Computed values

Task: estimate the DFT (PBEsol) result for the (001) face of CuAu2 (space group C2/c) (t_film = 11.4 Å).
Answer: surface energy 1.09 J/m2

Task: estimate the revPBE+D3 result for the (100) face of ordered GaP0.5As0.5 (space group Pmn21) (t_film = 5.9 Å).
Answer: ionization energy 5.05 eV